Simulation summary

lone cobalt atom on a free-standing one-layer h-BN membrane with a 21.8° pentagon/heptagon tilt grain boundary of the N-N bonded type was studied in r2SCAN+rVV10 (remark: not checked against measurements; the highest hop lies on one face, not in the crossing), where its energy barrier for penetration through the sheet from above, measured from the landing site equals 1.28 eV and its energy barrier for penetration through the sheet from below, measured from the landing site equals 2.11 eV.
Within HSE06+rVV10 on r2SCAN+rVV10 geometries, one Zn atom on free-standing graphene with a four-atom hole (one C and its three neighbours) (remark: not checked against measurements; a lower path may be missing) is found to have a trans-sheet penetration energy barrier measured from the as-landed position of 0.84 eV.
Mo adatom on free-standing single-layer 1H-MoS₂ containing three empty S columns about one ring was studied in r2SCAN+rVV10 (remark: not checked against measurements; leaving the opening costs more), where its trans-sheet penetration energy barrier measured from the as-landed position equals 1.91 eV.
single Bi atom on freestanding monolayer 1H-MoS₂ with an O_S substitutional defect in the upper face was studied in HSE06+rVV10 on r2SCAN+rVV10 geometries (remark: not checked against measurements; assumes that the spin changes freely), where its energy barrier for penetration through the sheet from above, measured from the landing site equals 6.61 eV and its energy barrier for penetration through the sheet from below, measured from the landing site equals 6.47 eV.
Within r2SCAN+rVV10, Na single atom on pristine 1T-phase ZrS₂ monolayer, free-standing (remark: not checked against measurements; may not be converged) is found to have a trans-sheet penetration energy barrier measured from the as-landed position of 4.80 eV.
single Ni atom on freestanding 1T-HfSe₂ monolayer with two Se vacancies at nearest sites on opposite faces was studied in r2SCAN+rVV10 (remark: not checked against measurements; the empty opening is metastable), where its trans-sheet penetration energy barrier measured from the as-landed position equals 1.19 eV.
one Ru atom on free-standing nanoporous graphene with a F-terminated one-ring pore (6 C atoms removed, 6 rim atoms each bonded to one F) was studied in HSE06+rVV10 on r2SCAN+rVV10 geometries (remark: not checked against measurements; a trap on the path costs more to leave; the highest hop lies on one face, not in the crossing), where its trans-sheet penetration energy barrier measured from the as-landed position equals 1.53 eV.
Pt single atom + V_S(top) in free-standing 1T-PtS₂ monolayer was studied in RPBE on r2SCAN+rVV10 geometries (remark: not checked against measurements), where its energy barrier for penetration through the sheet from above, measured from the landing site equals 3.72 eV and its energy barrier for penetration through the sheet from below, measured from the landing site equals 2.17 eV.
one Sn atom on free-standing monolayer 1H-MoS2 with O in place of both S atoms of one column was studied in rev-vdW-DF2 on r2SCAN+rVV10 geometries (remark: not checked against measurements; assumes that the spin changes freely), where its trans-sheet penetration energy barrier measured from the as-landed position equals 5.44 eV.
one bromine atom on defect-free free-standing single-layer hexagonal BN was studied in HSE06-D3(BJ) on r2SCAN+rVV10 geometries (remark: r2SCAN+rVV10 missed the one such barrier measured; bonds of the sheet break open; the atom probably desorbs more easily than it passes; partly strain, at r2SCAN+rVV10's lattice constant), where its energy barrier from its landing spot through the sheet to the opposite side equals 10.90 eV.
Within r2SCAN+rVV10, one In atom on free-standing monolayer h-BN with a four-atom hole (one N and its three neighbours) (remark: not checked against measurements; the atom falls into the opening, which then holds it; leaving the opening costs more) is found to have a trans-sheet penetration energy barrier measured from the as-landed position of 0.00 eV.
one Cu atom on free-standing pristine monolayer GaSe was studied in RPBE on r2SCAN+rVV10 geometries (remark: not checked against measurements; a trap on the path costs more to leave), where its trans-sheet penetration energy barrier measured from the as-landed position equals 0.55 eV.
one Pt atom on free-standing pristine monolayer 1T-SnS2 was studied in rev-vdW-DF2 on r2SCAN+rVV10 geometries (remark: not checked against measurements), where its trans-sheet penetration energy barrier measured from the as-landed position equals 2.25 eV.
one cobalt atom on an unsupported, defect-free monolayer of GaSe was studied in r2SCAN+rVV10 (remark: not checked against measurements; a trap on the path costs more to leave), where its trans-sheet penetration energy barrier measured from the as-landed position equals 0.04 eV.
one Ru adatom on free-standing monolayer 1H-MoS₂ with two S vacancies, one per face at the closest possible separation, under 4% biaxial tensile strain was studied in r2SCAN+rVV10 (remark: not checked against measurements; assumes that the spin changes freely; leaving the opening costs more), where its trans-sheet penetration energy barrier measured from the as-landed position equals 0.76 eV and its energy barrier for passing through the monolayer from its lowest-energy site equals 0.88 eV.
Within r2SCAN+rVV10, one In atom on suspended single-layer 1H-MoS₂ with a vacancy cluster of one Mo plus three nearest-neighbour S atoms, cut from the top face (remark: not checked against measurements; leaving the opening costs more) is found to have an energy barrier for penetration through the sheet from above, measured from the landing site of 0.57 eV and an energy barrier for penetration through the sheet from below, measured from the landing site of 0.56 eV.